| Compound | Symmetry | System | Method | Remark | Result |
|---|---|---|---|---|---|
| dissociation of adsorbed AlH(CH3)2 into adsorbed AlH(CH3) and CH3 on mixed Al/Sc-terminated Al3Sc(111) precovered with 16.4 aluminum atoms per nm² | - | slab area 1.16 × 10⁻¹⁴ cm² per cell | optB88-vdW//rev-vdW-DF2 | the same calculation in rev-vdW-DF2 missed its lab check on clean surfaces' barriers; the surface itself rearranges; an adsorbed state may be short-lived; counts from the reactant's rearranged layer | reverse reaction barrier with respect to separately adsorbed products 0.92 eV |
| O vacancy near the interface of monoclinic HfO2 with its (001) face on amorphous SiO2 | - | 2.2 Å into the amorphous SiO2 from interface 1, total charge 0, reaction: among the atoms of Si-Si + a free H atom, a step that breaks Si-Si and Si-O and forms Si-H | r2SCAN+rVV10 | one path at one site in one model; a more direct path may be much lower; not checked against measurements | reverse energy barrier 1.33 eV |
| loss of one Br atom from adsorbed MoO2Br2 to the Mo(110) surface, leaving MoO2Br* and Br*, at a zinc precoverage of 14.3 atoms per nm² | - | slab area 1.12 × 10⁻¹⁴ cm² per cell | rev-vdW-DF2 | this method missed its lab check on clean surfaces' barriers; the barrier may be far too high, as the path may not begin at the reactant's lowest pose; DFT didn't follow the whole path; it binds differently on the clean surface | change in apparent activation energy relative to the clean surface, both measured from the gas phase 4.35 eV |
| diamond (C) | - | Ca substitutional (CaC), q = -1, S = 1/2, no scattering by free electrons or holes | HSE06 (partly with r2SCAN force constants) + T-matrix and Boltzmann transport | the same calculation in r2SCAN missed its lab check on dopants that give free carriers; leaves out scattering by the defect's spin or reorientation; rough, as it's largely extrapolated to long waves; from a small supercell, whose images affect the defect strongly | lattice thermal conductivity at 300 K for a defect concentration of 1 × 10²¹ cm⁻³ 139 W/(m K) |
| amorphous hydrogenated silicon carbonitride (a-SiCN:H) containing 39 at.% hydrogen (Si36N22C28H54 model) | - | one CO molecule, migration bottleneck in a single cell, within a ring of 13 Si, 10 C and 3 N, nearest atom of the unperturbed glass 1.81 Å from the center, O–H the shortest contact at 2.27 Å | transition-state theory on r2SCAN+rVV10 | not checked against measurements; the glass is a bond-switching model; for the intact gas, which may also react with the glass; uncertain by an order of magnitude or more; a real film may be far more permeable | log₁₀[P/(mol m⁻¹ s⁻¹ Pa⁻¹)] (that cell, dilute gas, 25 °C) -23.0; log₁₀[P/(mol m⁻¹ s⁻¹ Pa⁻¹)] (that cell, dilute gas, 200 °C) -20.1; log₁₀[P/(mol m⁻¹ s⁻¹ Pa⁻¹)] (that cell, dilute gas, 400 °C) -18.6 |
| wurtzite GaN | P63mc | H interstitial (H_i), defects of charge +1 at 1×10²⁰ cm⁻³, no scattering by free electrons or holes, mean over crystal directions | PBEsol (partly with r2SCAN force constants) + T-matrix and Boltzmann transport | the same calculation in r2SCAN missed its lab check on dopants that give free carriers; the defect's scattering is probably a little low; rough, as an atom is too loosely held to be harmonic | κ_lat at 300 K with boundary scattering (L = 20 nm) 15.7 W/(m K); κ_lat at 300 K with boundary scattering (L = 100 nm) 33.3 W/(m K); κ_lat at 300 K with boundary scattering (L = 1000 nm) 56.1 W/(m K) |
| bare W(110) | - | tetrakis(ethylmethylamido)hafnium adsorbed on a full inhibitor layer of bis(dimethylamino)dimethylsilane (bound by SiMe2(NMe2)2 → SiC4H12N* + C2H6N*; 1.3 per nm²), less one molecule per cell,, 1.48 nm² cell | transition-state theory on optB88-vdW//r2SCAN+rVV10 | not checked against measurements; with estimated vibrations | Arrhenius Ea for molecular desorption at 250 °C 1.95 eV; base-10 logarithm of the rate constant for desorption of the intact molecule in s⁻¹ at 150 °C 0.9; base-10 logarithm of the rate constant for desorption of the intact molecule in s⁻¹ at 250 °C 5.3; base-10 logarithm of the rate constant for desorption of the intact molecule in s⁻¹ at 350 °C 8.3 |
| InGaZnO4 with an amorphous structure | - | In atom (neighbours O at 2.11, 2.16, 2.22 and 2.27 Å; nearest metal In at 3.14 Å; 2.07 Å from the defect) with the most spin in its sphere at an O vacancy (charge +1; the missing O was bonded to 2 In and 2 Zn; nearest metals In at 2.1 Å, Zn at 2.4 Å, In at 2.4 Å, Zn at 2.8 Å and Zn at 3.8 Å) | r²SCAN | a learned potential made the glass; it may ionize in a larger cell; this form is never the stable one in HSE06 | local s spin magnetization inside the PAW sphere 0.133 electrons; p-projected spin density integrated over the atomic PAW sphere 0.044 electrons; d-orbital spin population in the atom's PAW sphere 0.003 electrons |